Calculated properties

Crystal, Symmetry, Case, Functional, Remark, Result
CdZnSe2, Pmc2_1, -, DFT (r2SCAN), -, m_e* 0.11 m_e
Pd2CuPb, Pmmn, -, DFT (r2SCAN), -, D_calc 12.28 g/cm3; average nearest-neighbor distance 2.738 Å; lattice constant a 4.654 Å; cell length b 5.735 Å; lattice parameter c 4.900 Å; mean distance between the lead site and the 12 closest atoms 2.867 Å
In3Au2Sb3P2, C2/m, -, PET-MAD-S 1.6 (machine-learned potential), -, mean atomic volume 23.2 A^3/atom
MgLuPd4In2, R-3m, +1.5% [0001] uniaxial strain, AM05, -, average DOS within approximately ±0.2 eV of the Fermi level 0.372 states/eV per atom
MgPd2Ga, Fm-3m, -, PET-OMat-S (machine-learned potential), -, shear modulus (VRH average) 22.62 GPa; isotropic Young's modulus in the Voigt–Reuss–Hill (VRH) scheme 63.73 GPa; C11 121.8 GPa; C12 113.3 GPa; C44 56.68 GPa; VRH Poisson's ratio 0.408
CrCo7, P-6m2, -, DFT (r2SCAN), doubtful, longitudinal wave speed c_L in a polycrystal 5.080 km s⁻¹; polycrystalline shear wave velocity 3.143 km s⁻¹; elastic-constant Debye temperature T_D 466.0 K
Ag3In2Sn3, R-3m, -, MACE-MPA-0 (machine-learned potential), -, shear modulus (VRH average) 9.02 GPa; isotropic Young's modulus in the Voigt–Reuss–Hill (VRH) scheme 25.46 GPa; C11 54.26 GPa; C12 38.72 GPa; C13 46.94 GPa; C33 68.03 GPa
La2In2O4I3Br, I4mm, -, rev-vdW-DF2, doubtful: two programs disagree under rev-vdW-DF2, hole effective mass (harmonic mean over directions) 0.547 m_e